compound, symmetry, method, result
Li2GeO3, "Cmc21, #36", revPBE+D3, bulk modulus 75 GPa
MnSiO3 clinopyroxene, -, AM05, spin moment of Mn 3.99 μB